{"compound": "BaAu₂SiTe₃Se", "space_group": "No. 8", "method": "DFT-PBEsol", "remark": "doubtful", "hole mass (harmonic mean over directions) [m_e]": 0.463}
{"compound": "SnTaF₆", "space_group": "No. 225", "method": "DFT-PBEsol", "remark": "without LO-TO splitting", "highest zone-center phonon frequency [cm⁻¹]": 493}
{"compound": "Ag₁₀PtAu", "space_group": "No. 69", "system": "+3% equibiaxial strain in (100)", "method": "hybrid DFT (HSE06)", "volume [Å³ per atom]": 18.0}
{"compound": "NbNi₄Ga", "space_group": "No. 12", "method": "hybrid DFT (HSE06)", "remark": "doubtful: it relaxed to a cell whose proportions differ from the given one's by over 8%", "volume [Å³ per atom]": 12.2}
{"compound": "Zn₅S₃SeTe", "space_group": "No. 44", "method": "DFT-PBEsol", "bulk modulus [GPa]": 69}
{"compound": "HfCuNiAl", "space_group": "No. 216", "method": "SevenNet-l3i5 (machine-learned potential)", "shear modulus (Hill average) [GPa]": 17.01, "Young's modulus (Hill average) [GPa]": 48.70, "elastic constant C11 [GPa]": 128.3, "elastic constant C12 [GPa]": 113.0, "elastic constant C44 [GPa]": 28.75, "Poisson's ratio (Hill average)": 0.431}
{"compound": "Ta₃Cu", "space_group": "No. 223", "method": "DFT (r2SCAN)", "remark": "without LO-TO splitting", "highest zone-center phonon frequency [cm⁻¹]": 252}
{"compound": "1T-TiTe₂", "system": "shear strain of +1.5% between the [11̄00] and [112̄0] directions", "method": "rVV10", "lowest optical phonon at the zone centre (negative if imaginary) [cm⁻¹]": 94.85}
{"compound": "Sr5Mg3Ge4", "space_group": "P-43m", "method": "DFT (r2SCAN)", "transverse speed of sound in a polycrystal [km/s]": 1.824, "elastic Debye temperature [K]": 194.1}
{"compound": "Na5Sn2", "space_group": "R-3m", "method": "DFT-PBEsol", "resistivity at 300 K [μΩ cm]": 33.0}
{"compound": "CoPt4Zn", "space_group": "P4/mmm", "method": "DFT-PBEsol", "net magnetic moment [μB per atom]": 0.45}
{"compound": "IrGe", "space_group": "No. 194", "method": "PET-OMAD-S (machine-learned potential)", "lowest optical phonon at the zone centre (negative if imaginary) [cm⁻¹]": 88.80}
{"compound": "Mg3PCl3", "space_group": "Pm-3m", "method": "DFT (r2SCAN)", "volume [Å³ per atom]": 20.1}
{"compound": "In4AlSb5", "space_group": "I-4", "method": "r²SCAN+D3(BJ)", "mean electron effective mass [electron masses]": 0.03}
{"compound": "Ca4PSbO", "space_group": "I4mm", "method": "DD-r²SCANH", "calculated smallest direct gap [eV]": 2.306}
{"compound": "Mg₃Sc₂Fe", "space_group": "No. 123", "method": "AM05", "lowest optical phonon at the zone centre (negative if imaginary) [cm⁻¹]": 101.1}
{"compound": "BeS", "space_group": "No. 129", "method": "r²SCAN+D3(BJ)", "highest zone-centre vibration of the computed cell [cm⁻¹]": 698.9}
{"compound": "InGa2P3", "space_group": "P3m1", "system": "+1.6% biaxial strain in the (0001) plane", "method": "hybrid DFT (HSE06)", "calculated smallest direct gap [eV]": 1.739}
{"compound": "rutile (TiO₂)", "method": "CHGNet 0.3.0 (machine-learned potential)", "lowest optical phonon at the zone centre (negative if imaginary) [cm⁻¹]": -110.4}
{"compound": "Co₄AlIn₂Ge", "space_group": "No. 47", "system": "+4.5% equibiaxial strain in (001)", "method": "DFT (r2SCAN)", "remark": "without LO-TO splitting", "highest zone-center phonon frequency [cm⁻¹]": 276}
{"compound": "AgInCl₃Br", "space_group": "No. 1", "method": "DFT-PBEsol", "shear modulus (Hill average) [GPa]": 2.34, "Young's modulus (Hill average) [GPa]": 5.97, "Poisson's ratio (Hill average)": 0.278, "longitudinal speed of sound in a polycrystal [km/s]": 1.452, "transverse speed of sound in a polycrystal [km/s]": 0.804}
{"compound": "Mg2Co3Ga", "space_group": "R-3m", "system": "-1% biaxial strain in the (0001) plane", "method": "hybrid DFT (HSE06)", "density of states within about 0.2 eV of the Fermi level [states/eV per atom]": 0.197, "spin polarisation near the Fermi level [%]": 30.24, "largest spin moment on one atom [μB]": 2.019}
{"compound": "Pt4AgTiCu4", "space_group": "Pmmm", "system": "at 10 GPa", "method": "hybrid DFT (HSE06)", "calculated band gap [eV]": 0.00}
{"compound": "SnPtS₂SeTe", "space_group": "No. 1", "method": "rVV10", "density of states within about 0.4 eV of the Fermi level [states/eV per atom]": 0.219, "shear modulus (Hill average) [GPa]": 19.21, "Young's modulus (Hill average) [GPa]": 49.42, "highest zone-centre vibration of the computed cell [cm⁻¹]": 272.6, "energy of mixing from Pt2S2SeTe and Sn2S2SeTe in the Pm structure [meV/atom]": -10.56, "Poisson's ratio (Hill average)": 0.286}